Simulation summary

When F6 Hg2 Xe1 [Cmce] is calculated with DFT (r2SCAN), the average volume per atom is 17.5 A^3/atom. When O5 Sn2 Ta1 Tl2 [P2<sub>1</sub>/c] is calculated with DFT (r2SCAN), the average volume per atom is 19.4 A^3/atom. We ran DFT (r2SCAN) on YRhZn [Pnma] and found that its rigidity modulus is 31 GPa and its Young's modulus is 86 GPa. When CuCoO(AsO4) [C2/m] is calculated with r²SCAN+U+rVV10, the calculated energy gap is 1.05 eV. When Fe2 O5 Sr1 [C2/m] is calculated with r²SCAN+U, the average volume per atom is 11.7 A^3/atom. When ordered NbMn<sub>2</sub>Sn<sub>0.75</sub>Ge<sub>0.25</sub> [Pm-3m] is calculated with DFT (r2SCAN), the rigidity modulus is 47 GPa and the Young's modulus is 124 GPa. When the As1 In1 Sn2(101) surface [Pmmn] is calculated with r²SCAN+rVV10, the work function is 4.37 eV. We ran DFT (r2SCAN) on B2 Co1 Mo2 [P4/mbm] and found that its E<sub>form</sub> is -0.38 eV/atom. We ran r²SCAN+U+rVV10 on Mn1 O6 Sn1 V1 [Pbcn] and found that its E<sub>form</sub> is -2.09 eV/atom. When ordered Ba<sub>0.8</sub>Sr<sub>0.2</sub>O [I4/m] is calculated with DFT (r2SCAN), the magnetic moment is 0.00 μ_B/atom. When Cu4Mn3FeIn8O20 [Pm] is calculated with r²SCAN+U, the rigidity modulus is 41 GPa and the Young's modulus is 114 GPa. We ran hybrid DFT (HSE06) on MnFe2IrO6 [Ibca] and found that its calculated smallest valence-to-conduction band separation at the same k-point is 1.77 eV and its volumetric mass density is 7.17 g cm⁻³. When Mn2GaGe [I4/mmm] (double counting: fixed, kelvin: 600) is calculated with r²SCAN+DMFT at 600 K with a fixed double counting, paramagnetic, the calculated paramagnetic-phase band gap from dynamical mean-field theory is 0.0 eV, the largest PM-state long-lived site magnetic moment along one axis calculated with DMFT is 2.98 μB and the maximum instantaneous local moment along a single axis (DMFT) is 3.27 μB. When MoBr2F [C2/c] is calculated with r²SCAN+U+rVV10, the stabilization energy of the best altermagnetic state over the best non-altermagnetic state is -14.9 meV per magnetic atom. We ran DFT (r2SCAN) on ScCr2Co [Cm] and found that its volumetric mass density is 5.69 g cm⁻³, its energy relative to the most stable decomposition products is 301 meV/atom, its cohesive energy is 3.78 eV/atom and its density of states at the Fermi energy is 0.66 per eV per atom. When the double perovskite neodymium magnesium titanate(11-3) surface is calculated with DFT (r2SCAN), the surface energy γ is 1.34 J/m².